{"compound": "amorphous Ga2O3", "system": "Ga atom (bonded to 4 O and 1 H; to 5 O without the defect; 1.82 Å from the defect) at an O vacancy holding two H (charge +2; as one H on metal and a hydroxyl; the missing O was bonded to 3 Ga; nearest metals Ga at 1.8 Å, Ga at 1.9 Å, Ga at 2.4 Å, Ga at 3.1 Å and Ga at 3.5 Å)", "method": "HSE06 on r²SCAN geometries", "remark": "such values missed their lab check; a learned potential made the glass", "quadrupole coupling C_Q of ⁷¹Ga [MHz]": 33.8}